With optB86b-vdW on r2SCAN geometries, we obtain for Ga impurity in osmium in P6₃/mmc (remark: the same calculation in r2SCAN missed its lab check on differences between solutes) an equilibrium activation energy of diffusion by vacancies, from its most stable site of 5.73 eV.

With optB86b-vdW on r2SCAN geometries, we obtain for dissolved Sc in Ta in Im-3m (remark: the same calculation in r2SCAN missed its lab check on differences between solutes) an equilibrium activation energy of diffusion by vacancies, from its most stable site of 3.46 eV.

With optB86b-vdW on r2SCAN geometries, we obtain for Cd impurity in tungsten in Pm3̄n (remark: the same calculation in r2SCAN missed its lab check on differences between solutes) an equilibrium activation energy of diffusion by vacancies, from its most stable site of 6.07 eV.

With r2SCAN, we obtain for dissolved Bi in Ag in Fm-3m (remark: this method missed its lab check on differences between solutes) an equilibrium activation energy of diffusion by vacancies, from its most stable site of 1.23 eV.

Calculations on Sc impurity in gold in Fm3̄m with RPBE on r2SCAN geometries (remark: the same calculation in r2SCAN missed its lab check on differences between solutes) yield an equilibrium activation energy of diffusion by vacancies, from its most stable site of 1.13 eV.

Calculations on Pd impurity in rhenium in P6₃/mmc with RPBE on r2SCAN geometries (remark: the same calculation in r2SCAN missed its lab check on differences between solutes) yield an equilibrium activation energy of diffusion by vacancies, from its most stable site of 4.73 eV.

With r2SCAN, we obtain for Y impurity in ruthenium metal in P6₃/mmc (remark: this method missed its lab check on differences between solutes) an equilibrium activation energy of diffusion by vacancies, from its most stable site of 4.25 eV.

With optB86b-vdW on r2SCAN geometries, we obtain for Li impurity in titanium in P6₃/mmc (remark: the same calculation in r2SCAN missed its lab check on differences between solutes; this route is in doubt) an equilibrium activation energy of diffusion by vacancies, from its most stable site of 2.58 eV.